DFT results

* Si, As_Si–S_Si: HSE06 Eb for As_Si• + S_Si× -> (As_Si–S_Si)• (> 0 is attractive) 1.19 eV, Eb for As_Si• + S_Si× + e⁻ -> (As_Si–S_Si)× (> 0 is attractive) 1.28 eV
* monoclinic HfO2, N_O–H_i: PBE0 Eb for N_O• + H_i• -> (N_O–H_i)•• (> 0 is attractive) 0.77 eV, Eb for N_O′ + H_i• -> (N_O–H_i)× (> 0 is attractive) 0.94 eV, Eb for N_O′ + H_i′ -> (N_O–H_i)′′ (> 0 is attractive) -0.11 eV
* wurtzite AlN [P63mc], Zn on Al's site next to a vacancy of Al: HSE06 (remark: Zn_Al–v_Al(-4) may not be converged; Zn_Al–v_Al can rearrange into a lower defect; v_Al can rearrange into a lower defect) Eb for Zn_Al′ + V_Al′′′ -> (Zn_Al–V_Al)′′′′ (> 0 is attractive) -1.45 eV
* GaN, Fe_Ga–Sn_Ga: r²SCAN Eb for Fe_Ga× + Sn_Ga• -> (Fe_Ga–Sn_Ga)• (> 0 is attractive) 0.02 eV, Eb for Fe_Ga′ + Sn_Ga• -> (Fe_Ga–Sn_Ga)× (> 0 is attractive) 0.53 eV